Computed values

DFT (PBEsol) predicts that P substituting for C (9-fold site) in TiCrC (P-62m) (1 in 9) has a DOS within ~0.4 eV of E<sub>F</sub> of 0.739 states/eV per atom, a spin polarisation near the Fermi level of -19.06 %, a total spin magnetic moment of the cell of 6.897 μB and a maximum spin magnetic moment on a single atom of 0.790 μB.
DFT (PBEsol) gives tantalum on the germanium site (site 2 of 2) in B35 FeGe (site fraction 1/18) a DOS within ~0.4 eV of E<sub>F</sub> of 0.826 states/eV per atom, a spin polarisation near the Fermi level of -52.70 %, a total spin magnetic moment of the cell of 21.18 μB and a maximum spin magnetic moment on a single atom of 1.470 μB.
DFT (PBEsol) gives a neutral tantalum vacancy (site 3 of 3) in As3 Mo1 P1 Ta3 (#8) (supercell size: 24 atoms) a DOS within ~0.4 eV of E<sub>F</sub> of 0.357 states/eV per atom.
DFT (PBEsol) gives a neutral aluminum-on-hafnium antisite in Hf-Ir-Al compound HfIr<sub>4</sub>Al<sub>3</sub> (#123) (supercell size: 32 atoms) a DOS within ~0.4 eV of E<sub>F</sub> of 0.264 states/eV per atom.
hybrid DFT (HSE06) gives Mo5B2P (I4/mcm) a DOS within ~0.4 eV of E<sub>F</sub> of 0.503 states/eV per atom.
AM05 predicts that Fe<sub>5</sub>Co<sub>3</sub>B<sub>8</sub> (iron cobalt boride) (#25) has a DOS within ~0.4 eV of E<sub>F</sub> of 0.735 states/eV per atom, a spin polarisation near the Fermi level of -31.32 % and a maximum spin magnetic moment on a single atom of 1.198 μB.
DFT (PBEsol) gives a neutral silicon-on-iron antisite in MnFeSi<sub>2</sub> (manganese iron silicide) (#4) (supercell size: 32 atoms) a DOS within ~0.4 eV of E<sub>F</sub> of 0.761 states/eV per atom, a spin polarisation near the Fermi level of -12.92 %, a total spin magnetic moment of the cell of 5.354 μB and a maximum spin magnetic moment on a single atom of 0.839 μB.
AM05 gives Fe2Co3Pd3 (P3m1) a DOS within ~0.4 eV of E<sub>F</sub> of 1.065 states/eV per atom, a spin polarisation near the Fermi level of -57.43 % and a maximum spin magnetic moment on a single atom of 2.768 μB.
WC gives germanium on the arsenic site (3-fold site) in As2 B3 Ga2 N3 (#8) (with 25% germanium) a DOS within ~0.4 eV of E<sub>F</sub> of 0.049 states/eV per atom.
BLYP gives a neutral Cr vacancy in Nb2CrMn (P4/mmm) (32-atom cell) a DOS within ~0.4 eV of E<sub>F</sub> of 0.823 states/eV per atom.
r2SCAN+D3(BJ)-ATM predicts that the Ti-Bi compound Ti<sub>3</sub>Bi (#5) has a DOS within ~0.4 eV of E<sub>F</sub> of 0.977 states/eV per atom.
DFT (r2SCAN) predicts that the V-Mo-Pt compound VMoPt<sub>4</sub> (#47) has a DOS within ~0.4 eV of E<sub>F</sub> of 0.632 states/eV per atom.
r2SCAN+SOC gives a neutral titanium vacancy (next to 8 Al, 1 Ta and 3 Ti) in Ti-Ta-Al compound Ti<sub>5</sub>TaAl<sub>6</sub> (#65) (supercell size: 36 atoms) a DOS within ~0.4 eV of E<sub>F</sub> of 0.743 states/eV per atom.
hybrid DFT (HSE06) predicts that a neutral carbon interstitial defect in Ti-Ta-Pt-Al compound TiTaPt<sub>2</sub>Al<sub>4</sub> (#25) (supercell size: 32 atoms) has a DOS within ~0.4 eV of E<sub>F</sub> of 0.394 states/eV per atom.
DFT-LDA gives V3AlC2 (P63/mmc) a DOS within ~0.4 eV of E<sub>F</sub> of 0.521 states/eV per atom.
DFT (r2SCAN) predicts that zinc on the niobium site in Cr3Si-type Nb<sub>3</sub>Pt (site fraction 1/24) has a DOS within ~0.4 eV of E<sub>F</sub> of 0.911 states/eV per atom.
optPBE-vdW gives Ti8MoSi3C3 (Cmcm) (far pair) a DOS within ~0.4 eV of E<sub>F</sub> of 0.584 states/eV per atom.
hybrid DFT (HSE06) gives Hf substituting for Pt in CoPt3 (Pm-3m) (1 in 24) a DOS within ~0.4 eV of E<sub>F</sub> of 0.487 states/eV per atom, a spin polarisation near the Fermi level of -6.35 % and a maximum spin magnetic moment on a single atom of 2.513 μB.
r2SCAN+D3(BJ) gives antimony on the vanadium site in TaWV<sub>2</sub>Se<sub>8</sub> (tantalum tungsten vanadium selenide) (#44) (site fraction 1/4) a DOS within ~0.4 eV of E<sub>F</sub> of 0.389 states/eV per atom, a spin polarisation near the Fermi level of 9.78 %, a total spin magnetic moment of the cell of 3.783 μB and a maximum spin magnetic moment on a single atom of 1.343 μB.
hybrid DFT (HSE06) predicts that Ge3 Pb3 Sn2 (#42) has a DOS within ~0.4 eV of E<sub>F</sub> of 0.119 states/eV per atom.
rMS-RPBEl gives Hg substituting for Au in AuAg3 (Pnma) (1 in 8) a DOS within ~0.4 eV of E<sub>F</sub> of 0.258 states/eV per atom.
hybrid DFT (HSE06) gives Ta<sub>2</sub>Co<sub>3</sub>Si (tantalum cobalt silicide) (#194) a DOS within ~0.4 eV of E<sub>F</sub> of 0.607 states/eV per atom.
rMS-RPBEl predicts that Mo1 S3 Ta1 Te1 (#10) has a DOS within ~0.4 eV of E<sub>F</sub> of 0.455 states/eV per atom.
DFT-LDA gives a neutral indium-on-silver antisite (10-fold site) in Au-Ag-In compound Au<sub>3</sub>Ag<sub>2</sub>In<sub>4</sub> (#156) (supercell size: 36 atoms) a DOS within ~0.4 eV of E<sub>F</sub> of 0.347 states/eV per atom.